r²SCAN predicts that ThCr2Si2-type BaRh$_2$As$_2$ has a room-temperature resistivity of 39 uOhm cm.
r²SCAN predicts that Ti$_3$GeN$_2$ (space group P6$_3$/mmc) has a room-temperature resistivity of 43 uOhm cm.
r²SCAN gives Sm$_2$Pd$_2$In (space group P4/mbm) a room-temperature resistivity of 39 uOhm cm.
r²SCAN predicts that LaRh3 (space group R-3m) has a room-temperature resistivity of 92 uOhm cm.